DFT results

A Zr atom (in C7H11NZr; bonded to N and 5 C, and to 3 O of the surface) of the adsorbed product of the step O-H* + O-Zr(C5H5)(NMe2)2* → (O)2Zr(C5H5)(NMe2)* + HNMe2 (earlier: ZrCp(NMe2)3 binds at O-H and loses NMe2 as HNMe2) on hydroxylated monoclinic ZrO2(-111), with 4.5 bridging OH per nm² (coverage 0.75 per nm²) was studied in HSE06 ΔSCF on r2SCAN+rVV10 geometries (remark: its lab check passed, but had no case like this; its calibration, in a metal, may not carry over; the product may have lower forms; less sure for a transition metal in a compound), where its EB(Zr 3d5/2) (adsorbate-free surface E_vac = 0, calibrated to one experimental line) equals 185.52 eV.